| formula | space group | lab value | method | result |
|---|---|---|---|---|
| Na1 Si1 | C2/c, no. 15 | - | DFT-r2SCAN | density 1.81 g/cm³; energy above competing phases -63 meV/atom; cohesive energy 2.95 eV/atom |
| Mn2NiPtSb2 | R3m | - | DFT-r2SCAN | density 9.08 g/cm³; energy above competing phases 11 meV/atom; cohesive energy 4.13 eV/atom; states at Fermi level 0.31 per eV per atom |
| Be1 Fe2 Si1 | I4/mmm, no. 139 | - | DFT-r2SCAN | density 6.24 g/cm³; energy above competing phases 69 meV/atom; cohesive energy 4.62 eV/atom; states at Fermi level 0.55 per eV per atom |
| Cu4 Mn1 Sn1 | F-43m, no. 216 | - | DFT-r2SCAN | density 8.56 g/cm³; energy above competing phases 5 meV/atom; cohesive energy 3.72 eV/atom; states at Fermi level 0.15 per eV per atom |
| Ni7 O8 | Fm-3m, no. 225 | - | r2SCAN+U | density 6.27 g/cm³; energy above competing phases -15 meV/atom |
| Nb1 S2 Sn1 | P6_3/mmc, no. 194 | density = 5.51 g/cm³ (X-ray density, X-ray powder diffraction) | DFT-r2SCAN | density 5.42 g/cm³; energy above competing phases -1 meV/atom; cohesive energy 4.86 eV/atom; states at Fermi level 0.28 per eV per atom |
| Ag3 F3 Mo1 O3 | R3, no. 146 | - | DFT-r2SCAN | density 6.28 g/cm³; energy above competing phases -23 meV/atom; cohesive energy 4.12 eV/atom |
| Cs1 Se2 Tl1 | C2/c, no. 15 | - | DFT-r2SCAN | density 5.20 g/cm³; cohesive energy 2.75 eV/atom |
| Sc5AlSe4 | I4/m | - | DFT-r2SCAN | density 4.52 g/cm³; energy above competing phases 59 meV/atom; cohesive energy 4.89 eV/atom; states at Fermi level 0.37 per eV per atom |
| Ga1 Mg2 O6 Sb1 | R3, no. 146 | - | DFT-r2SCAN | density 5.38 g/cm³; energy above competing phases 28 meV/atom; cohesive energy 4.87 eV/atom |
| Ca2 O4 Pb1 | Pbam, no. 55 | - | r2SCAN+rVV10 | density 6.10 g/cm³; energy above competing phases -46 meV/atom; cohesive energy 5.11 eV/atom |
| Al1 Fe8 Sc3 | P3m1, no. 156 | - | DFT-r2SCAN | density 5.94 g/cm³; energy above competing phases 43 meV/atom; cohesive energy 4.56 eV/atom; states at Fermi level 0.60 per eV per atom |
| Co1 Mn3 Nb2 | P6_3/mmc, no. 194 | - | DFT-r2SCAN | density 8.10 g/cm³; energy above competing phases 40 meV/atom; cohesive energy 4.63 eV/atom; states at Fermi level 0.79 per eV per atom |
| Ba3MgSb2O9 | P63/mmc | - | DFT-r2SCAN | density 6.36 g/cm³; energy above competing phases -65 meV/atom; cohesive energy 5.10 eV/atom |
| AlTaO4 | Pbcn | density = 7.47 g/cm³ (alumotantite) | DFT-r2SCAN | density 7.52 g/cm³; energy above competing phases -27 meV/atom; cohesive energy 7.03 eV/atom |
| Co3 Mn1 | Pmmn, no. 59 | - | DFT-r2SCAN | density 8.27 g/cm³; cohesive energy 4.28 eV/atom; states at Fermi level 0.862 per eV per atom |
| alpha-As2Te3 | - | density = 6 g/cm³ (monoclinic, single crystal, 293 K), cohesive energy = 2.64 eV per atom (heats of formation) | r2SCAN+rVV10 | density 6.03 g/cm³; energy above competing phases -8 meV/atom; cohesive energy 2.72 eV/atom |
| Ni4Au2Si7 | P-4m2 | - | DFT-r2SCAN | density 7.40 g/cm³; energy above competing phases 129 meV/atom; cohesive energy 4.68 eV/atom; states at Fermi level 0.24 per eV per atom |
| Co5 Mg1 Ti4 | R-3m, no. 166 | - | DFT-r2SCAN | density 6.39 g/cm³; energy above competing phases 7 meV/atom; cohesive energy 4.73 eV/atom; states at Fermi level 0.38 per eV per atom |
| Co1 Se4 V2 | C2/m, no. 12 | - | DFT-r2SCAN | density 5.99 g/cm³; energy above competing phases 19 meV/atom; cohesive energy 4.25 eV/atom |
| N6 Pr3 Re2 | I4/mmm, no. 139 | - | DFT-r2SCAN | density 9.56 g/cm³; energy above competing phases 9 meV/atom; states at Fermi level 0.34 per eV per atom |
| Ag1 As2 La1 Zn1 | P3m1, no. 156 | - | DFT-r2SCAN | density 6.73 g/cm³; energy above competing phases 21 meV/atom; cohesive energy 3.61 eV/atom |
| rock-salt ZrB | Fm-3m | density = 6.5 g/cm³ (NaCl type) | DFT-r2SCAN | density 5.72 g/cm³; cohesive energy 6.38 eV/atom; states at Fermi level 0.552 per eV per atom |
| Al2 Ca1 O7 Sb2 | R32, no. 155 | - | DFT-r2SCAN | density 4.10 g/cm³; energy above competing phases 54 meV/atom; cohesive energy 5.36 eV/atom |
| Co1 Ga2 | P4/mmm, no. 123 | - | r2SCAN+rVV10 | density 7.59 g/cm³; energy above competing phases -9 meV/atom; cohesive energy 3.88 eV/atom; states at Fermi level 0.52 per eV per atom |
| KNa2BO3 | Pmmn | - | DFT-r2SCAN | density 2.58 g/cm³; energy above competing phases -20 meV/atom; cohesive energy 4.68 eV/atom |
| In2 Ni3 S2 | R-3m, no. 166 | - | DFT-r2SCAN | density 6.94 g/cm³; energy above competing phases -66 meV/atom; cohesive energy 4.01 eV/atom; states at Fermi level 0.42 per eV per atom |
| N2 Si1 Ti3 | P6_3/mmc, no. 194 | - | DFT-r2SCAN | density 4.89 g/cm³; energy above competing phases 42 meV/atom; cohesive energy 6.23 eV/atom; states at Fermi level 0.39 per eV per atom |
| Ti4O7 | P1 | Ti4O7 (triclinic, P-1): density = 4.32 g/cm³ (X-ray density) | r2SCAN+U | density 4.26 g/cm³; energy above competing phases 4 meV/atom |
| Au1 In1 Te2 | I-42m, no. 121 | - | r2SCAN+rVV10 | density 7.06 g/cm³; energy above competing phases 8 meV/atom; cohesive energy 3.14 eV/atom |
| Hg2 S3 Te1 Zn2 | C2, no. 5 | - | r2SCAN+rVV10 | density 6.48 g/cm³; energy above competing phases 88 meV/atom; cohesive energy 2.57 eV/atom |
| Pd5 Ti3 | P4/mmm, no. 123 | - | DFT-r2SCAN | density 9.14 g/cm³; energy above competing phases -2 meV/atom; cohesive energy 4.95 eV/atom; states at Fermi level 0.57 per eV per atom |